First-principles data

At the DFT (r2SCAN) level, GdNiZn (space group P-62m) shows a formation energy of -0.38 eV/atom.
According to r2SCAN, against HSE06's band edges, Ni in an interstitial position in InAlO3 (space group P6_3/mmc) has a defect's donor level, below the conduction-band bottom of 0.38 eV and a defect's deepest level, from the nearer band edge of 1.53 eV.
According to r2SCAN+rVV10, BiGeTe3 (space group R-3) has a density of 6.51 g/cm³, an energy above competing phases of -28 meV/atom and a cohesive energy of 3.02 eV/atom.
At the DFT (r2SCAN) level, SrAg4Ga8 (space group I4/mmm) shows a volume of 18.6 Å³/atom.
According to DFT (r2SCAN), a (1 1 0) slab of Pr2Ti3O8Br2 (space group Pbcn) (remark: 4f levels left out) has an ionization energy of 6.78 eV.
At the r2SCANh level, Mg32Si15Bi (space group Im-3m) shows a density of 2.27 g/cm³ and an energy above competing phases of 11 meV/atom.
According to r2SCAN+rVV10, the (001) surface of Cu3HgTe2 (space group C2/m) has a work function of 5.03 eV.
At the hybrid DFT (HSE06) level, MgZn2P2 (space group P-3m1) shows a calculated band gap of 1.24 eV.
At the hybrid DFT (HSE06) level, Zn5Al2S8 (space group I-4m2) shows a calculated band gap of 3.55 eV.
At the DFT (r2SCAN) level, Y7Al24TiO48 (space group C2) shows a formation energy of -3.41 eV/atom.
According to DFT (r2SCAN), Ho8PtCu8Pb7 (space group Fmm2) has a volume of 21.7 Å³/atom.
According to DFT (r2SCAN), a (1 0 0) slab of CuMg14AlO16 (space group Pmmm) (remark: may be polar) has a surface energy of 1.03 J/m2.
At the hybrid DFT (HSE06) level, TiGeO4 (space group F-43m) shows a calculated least direct gap of 6.28 eV.
According to DFT (r2SCAN), CaF2-type cobalt disilicide has a density of 5.09 g/cm³, an energy above competing phases of -82 meV/atom, a cohesive energy of 5.09 eV/atom and a states at Fermi level of 0.32 per eV per atom. In the lab, CoSi2 (Fm-3m) shows a density of 4.9 g/cm³ (cubic, 298 K) and a cohesive energy of 341.1 kcal/mol (latent heat of sublimation).
At the r2SCAN+rVV10 level, Cd3Te2Se (space group Imm2) shows a formation energy of -0.58 eV/atom.
At the DFT (r2SCAN) level, Bi7Ru16TaO48 (space group P-31m) shows a largest atomic moment of 1.33 μB, a magnetisation of 0.00 T and a lead of parallel spins over the best other order of -65 meV per magnetic atom.